Calculated properties

We ran DFT-PBEsol on a stannite Cu₂CdSiTe₄(100) slab [I4̄2m] (t_film = 15.2 Å) and found that its surface energy per unit area is 0.63 J/m^2.
When the (110) surface of CdZnS2 [Pmc21] (6.8 Å film) is calculated with DFT (LDA) (remark: doubtful: it includes the strain energy of another functional's geometry), the surface energy per unit area is 0.54 J/m^2.
We ran DFT-HSE06 on a FePtPdNi(112̄0) slab [R3m] (t_film = 5.3 Å) (remark: doubtful: it includes the strain energy of another functional's geometry) and found that its surface energy per unit area is 1.62 J/m^2.
When an In₂SnTeO₈(010) slab [Cmmm] (t_film = 7.0 Å) is calculated with DFT (LDA) (remark: doubtful: it includes the strain energy of another functional's geometry), the surface energy per unit area is 0.63 J/m^2.
We ran DFT (LDA) on a Ti₃RuZn₂(101) slab [P4/mmm] (t_film = 8.8 Å) (remark: doubtful: it includes the strain energy of another functional's geometry) and found that its surface energy per unit area is 2.61 J/m^2.
We ran DFT-PBEsol on an YScAuAg(110) slab [P4mm] (t_film = 9.7 Å) and found that its surface energy per unit area is 1.16 J/m^2.
When a La₂RuIr₃(101̄0) slab [P6₃/mmc] (t_film = 4.7 Å) is calculated with DFT-r2SCAN, the surface energy per unit area is 1.57 J/m^2.
We ran r²SCAN+rVV10 on the (010) surface of Sr2ZrO4 [Pbam] (15.3 Å film) and found that its surface energy per unit area is 1.44 J/m^2.
When the (110) surface of Sc5Pd4Al [P4/mmm] (9.3 Å film) is calculated with r²SCAN+SOC (remark: doubtful: it includes the strain energy of another functional's geometry), the surface energy per unit area is 1.29 J/m^2.
We ran vdW-DF2 on a Rh₂CoAl₃(101) slab [P4/mmm] (t_film = 11.1 Å) (remark: doubtful: it includes the strain energy of another functional's geometry) and found that its surface energy per unit area is 1.87 J/m^2.
We ran SevenNet-0 (machine-learned potential) on a Ba₃CrN₃(0001) slab [P6₃/m] (t_film = 8.1 Å) and found that its surface energy per unit area is 0.26 J/m^2.
When a Li₃SbNi₂O₆(010) slab [C2/m] (t_film = 4.5 Å) is calculated with DFT-PBEsol, the surface energy per unit area is 1.34 J/m^2.
We ran DFT-HSE06 on a Pd₄AgO₈(110) slab [C2/m] (t_film = 10.4 Å) (remark: doubtful: it includes the strain energy of another functional's geometry) and found that its surface energy per unit area is 0.99 J/m^2.
When the (001) surface of PtNiZn3 [C2/c] (8.6 Å film) is calculated with r²SCAN+rVV10, the surface energy per unit area is 1.62 J/m^2.
We ran DFT-HSE06 on the (010) surface of Au2GaTe3 [Cc] (6.6 Å film) (remark: doubtful: it includes the strain energy of another functional's geometry) and found that its surface energy per unit area is 0.29 J/m^2.
We ran HSE12s on a Sc₅MoN₆(010) slab [C2/m] (t_film = 4.7 Å) (remark: doubtful: it includes the strain energy of another functional's geometry) and found that its surface energy per unit area is 3.06 J/m^2.
When a TaWN(112̄0) slab [P3m1] (t_film = 7.6 Å) is calculated with TM (remark: doubtful: it includes the strain energy of another functional's geometry), the surface energy per unit area is 2.77 J/m^2.
When a Rb₂PdCl₃I(110) slab [Amm2] (t_film = 4.1 Å) is calculated with DFT-HSE06, the surface energy per unit area is 0.11 J/m^2.
When a ScZr₄Cu(110) slab [P4/mmm] (t_film = 8.9 Å) is calculated with DFT-HSE06 (remark: doubtful: it includes the strain energy of another functional's geometry), the surface energy per unit area is 1.51 J/m^2.
We ran DFT-PBEsol on the (11-20) surface of Li2MgZnN2 [R3m] (5.2 Å film) and found that its surface energy per unit area is 1.34 J/m^2.
We ran DFT-PBEsol on a NiAu₅Cu₆(010) slab [Cmmm] (t_film = 11.7 Å) and found that its surface energy per unit area is 1.41 J/m^2.
When the (101) surface of V8Pt [I4/mmm] (8.6 Å film) is calculated with GAM (remark: doubtful: it includes the strain energy of another functional's geometry), the surface energy per unit area is 3.22 J/m^2.
We ran DFT-PBEsol on an ordered HfAs₀.₅P₀.₅(112̄0) slab [R3m] (t_film = 7.3 Å) and found that its surface energy per unit area is 1.94 J/m^2.
When a BaTiH₄(112̄0) slab [R3̄m] (t_film = 8.6 Å) is calculated with DFT-HSE06 (remark: doubtful: it includes the strain energy of another functional's geometry), the surface energy per unit area is -0.24 J/m^2.
When the (100) surface of BaCaTe4 [P4/nbm] (6.9 Å film) is calculated with PET-MAD-S 1.6 (machine-learned potential), the surface energy per unit area is 0.40 J/m^2.
We ran DFT-PBEsol on an AlP(001) slab [P4₂/mnm] (t_film = 15.6 Å) and found that its surface energy per unit area is 0.92 J/m^2.
When a Hf₄SnC₂Se(112̄0) slab [P6̄m2] (t_film = 8.4 Å) is calculated with DFT-PBEsol, the surface energy per unit area is 2.27 J/m^2.
When a TiNbRu₃Al(010) slab [Amm2] (t_film = 6.4 Å) is calculated with rMS-RPBEl (remark: doubtful: it includes the strain energy of another functional's geometry), the surface energy per unit area is 2.67 J/m^2.
We ran mBEEF on the (110) surface of NiAu4 [I4/m] (4.5 Å film) (remark: doubtful: it includes the strain energy of another functional's geometry) and found that its surface energy per unit area is 1.00 J/m^2.
When the (110) surface of SrLa4Se5 [I4/mmm] (9.1 Å film) is calculated with DFT-r2SCAN, the surface energy per unit area is 0.53 J/m^2.
When a HfTaW₂Si₂(110) slab [Fmm2] (t_film = 4.4 Å) is calculated with DFT-r2SCAN, the surface energy per unit area is 2.25 J/m^2.
We ran DFT-HSE06 on a NbCu₂(112̄0) slab [P6/mmm] (t_film = 6.4 Å) (remark: doubtful: it includes the strain energy of another functional's geometry) and found that its surface energy per unit area is 2.20 J/m^2.